Simulation summary

Within GGA-PBE, the (110) surface of FeNi3ZnAl3 (P4mm) (6.2 Å film) is found to have a net magnetic moment μ of 0.21 Bohr magnetons per atom.

Within r²SCAN, the PdNi (10-10) surface (R-3m, rhombohedral) (6.1 Å thick layer) is found to have a net magnetic moment μ of 0.57 Bohr magnetons per atom.

MnCoF4 (Cmmm) was studied in r²SCAN (remark: not the ground state), where its net magnetic moment μ equals 1.33 Bohr magnetons per atom.

Within vdW-DF2, V2AlGaO6 (R3) is found to have a net magnetic moment μ of 0.40 Bohr magnetons per atom.